DFT results

Compound, System, Method, Remark, Result
"mono-H-terminated Ge(111), one H per top-layer Ge", "etch step (*Ge)2GeI2 + I(g) → (*Ge)GeI3 + *Ge• (I• breaking the Ge-Ge back bond; once the site has reacted with 1 HI), 1.25 nm² cell", rev-vdW-DF2//r2SCAN+rVV10, r2SCAN+rVV10 missed its lab check on barriers; its electronic state is in doubt; semilocal DFT tends to lower or remove radicals' barriers; without the halogen atom's spin-orbit coupling, ETS relative to the separated reactants -0.56 eV
a-Hf2Si2O5N2, "reaction Hf-O + HCl → Hf-Cl + H-O of one molecule with one Hf-O bond, at one 2.02 Å bond picked for a low transition state, with the attacked Hf bonded to 3 O and 2 N, and the leaving O to 1 Si and 1 Hf at an angle of 104° to the bond", r2SCAN+rVV10, "barely checked against measurements; a learned potential made the glass; probably about 0.2 eV too low, to judge by coupled cluster on molecules; the search is unsure in glasses with a metal; the attacked bond doesn't fully break", ΔE‡ (relative to the separated gas molecule and glass) 0.21 eV; reaction barrier measured from the molecule's most stable state beside the bond 0.08 eV
a-GeO2, "reaction Ge-O + CH3OH → Ge-OCH3 + H-O of one molecule with one Ge-O bond, lowest found in a search over such bonds", r2SCAN+rVV10, "barely checked against measurements; a learned potential made the glass; probably about 0.2 eV too low, to judge by coupled cluster on molecules; the attacked bond doesn't fully break", ΔE‡ (relative to the separated gas molecule and glass) -0.26 eV
a-InGaZnO4, "reaction In-O + NH3 → In-NH2 + H-O of one molecule with one In-O bond, at one 2.09 Å bond picked for a low transition state, with the attacked In bonded to 5 O, and the leaving O to 1 Zn and 2 In at angles of 93° and 132° to the bond", PBE0-D3(BJ) on r2SCAN+rVV10 geometries, "barely checked against measurements; a learned potential made the glass; other bonds change too; probably about 0.2 eV too low, to judge by coupled cluster on molecules; the search is unsure in glasses with a metal; includes a lasting rearrangement of the glass; a higher saddle may lie on the way", ΔE‡ (relative to the separated gas molecule and glass) 0.69 eV
a-GeSe2, "reaction Se-Se + H2S → Se-SH + H-Se of one molecule with one Se-Se bond, at one 2.34 Å bond picked for a low transition state and for a low product, with the attacked Se bonded to 1 Se and 1 Ge, and the leaving Se to 1 Se and 1 Ge at an angle of 101° to the bond", rev-vdW-DF2 on r2SCAN+rVV10 geometries, "barely checked against measurements; a learned potential made the glass; other bonds change too; probably about 0.2 eV too low, to judge by coupled cluster on molecules; a higher saddle may lie on the way; counted from a lower form of the glass", ΔE‡ (relative to the separated gas molecule and glass) 0.60 eV